Crystal; Symmetry; System; Theory; Remark; Result
Sc3Al2N5; C2/m; (100) surface, 17.6 Å film; DFT (PBEsol); -; EA 3.22 eV
AlH3; Pnnm, orthorhombic; (010) face, 7.3 Å thick layer; PBEsol+D3(BJ); doubtful: the cells may differ in a second way, such as a distortion that only some of them made, so their differences needn't come from the stated change; EA 4.57 eV
Ta3NbC4; Cmmm, orthorhombic; -; optB88-vdW; -; D(E) averaged from about 0.4 eV below to about 0.4 eV above EF 0.327 states/eV per atom
TiPS3; R-3; sheet, 1 layer; DFT (r2SCAN); doubtful: it includes the strain energy of another functional's geometry; cleaving energy -0.01 J m⁻²
WMoS3O; -; two-dimensional structure; DFT (PBEsol); -; "mean nearest-neighbour distance 2.224 Å; z_max − z_min of the atomic positions 3.255 Å; a 3.055 Å; cell length b 5.266 Å; average distance between O and its 3 nearest neighbours 2.064 Å; average distance between S and its 3 nearest neighbours 2.387 Å"
Sn2SSe; Pmn21; (100) surface, 6.2 Å film; DFT (LDA); -; EA 4.58 eV
Hg2Zn4Se3Te3; P3m1, trigonal; I dopant on a Te site (I_Te) (site 2 of 3), substituted fraction x = 1/9; DFT (PBEsol); -; calculated energy gap between occupied and unoccupied states 0.000 eV
Fe; -; (001)-oriented slab, approximately 9 Å thick, with Co on the outermost Fe sites; DFT (PBEsol); -; net spin moment 2.22 μB per atom
HfZrTaS6; Cm, monoclinic; two-dimensional structure, 1 monolayer; DFT (PBEsol); doubtful: it includes the strain energy of another functional's geometry; formation energy -1.38 eV atom⁻¹
W2Mo2S7Se; P3m1; neutral Mo vacancy (site 1 of 2), 36-atom cell, from the pure elements; r²SCAN+D3(BJ); -; E_f 7.09 eV
TaW3Ag; Cm, monoclinic; (010) face, 9.1 Å thick layer; DFT (PBEsol); -; D(E) averaged from about 0.2 eV below to about 0.2 eV above EF 0.809 states/eV per atom
Ni2CuZn; Fm-3m, cubic; (110) face, 4.0 Å thick layer; PET-OMat-S (machine-learned potential); -; E_surf 1.61 J m⁻²
Ge3Si; P-4m2; -; DFT (r2SCAN); -; "calculated max. energy gap near EF 0.551 eV; calculated energy gap between occupied and unoccupied states 0.551 eV"
NiAs-type NiTe; P63/mmc; (11-20) surface, 6.0 Å film; DFT (LDA); -; work function 4.79 eV
Ni4GeSi3; Pmm2, orthorhombic; -; PET-OMat-S (machine-learned potential); -; formation energy -0.38 eV atom⁻¹
t-HfO2; -; (100) face, 5.3 Å thick layer; LAK; -; valence band maximum below the vacuum level 4.94 eV
GaAl2As3; I-4m2, tetragonal; (100) face, 10.0 Å thick layer; HSE06@PBE; -; EA 4.21 eV
Li4Na2HgPb; P4/mmm; -; DFT (PBEsol); -; D(E) averaged from about 0.4 eV below to about 0.4 eV above EF 0.399 states/eV per atom
ZrN; P6_3/mmc, hexagonal; (10-10) face, 8.2 Å thick layer; DFT (PBEsol); -; E_surf 1.77 J m⁻²
AsNbS4; Cm, monoclinic; two-dimensional structure, 2L; DFT (PBEsol); doubtful; work function 6.00 eV
InNa3O2; Pmmm, orthorhombic; neutral In-site vacancy (V_In), pure-element reservoirs, 24-atom supercell; MACE-MPA-0 (machine-learned potential); -; E_f 0.44 eV
MgZnSi2P3N; P1; -; DFT (PBE); doubtful; harmonic average of the effective mass of holes over crystal directions 0.662 m_0
antiperovskite Ca3PbO; Pm-3m; -; hybrid DFT (HSE06); -; calculated bandgap energy 0.46 eV
GeCrTe3; -; V substituting for Cr in a sheet, 25% V; DFT (PBEsol); -; "total spin magnetic moment of the cell 11 μB; largest atomic spin magnetic moment 2.885 μB"